DFT results

| crystal | system | theory | remark | static sublimation energy without vibrational contributions [kJ/mol] | solid-to-gas enthalpy change at 298 K [kJ/mol] | D4 London dispersion contribution to the sublimation energy (no vibrations) [kJ/mol] |
|---|---|---|---|---|---|---|
| solid W(C5H12N2S)(CO)5 (C5H12N2S has SMILES CN(C)C(=S)N(C)C) | molecular crystal, space group P21/c, 4 formula units per primitive cell | PBE0-D4//rev-vdW-DF2 | the same calculation in rev-vdW-DF2 missed its lab check on differences between like compounds | 125.8 | 120.3 | 117.5 |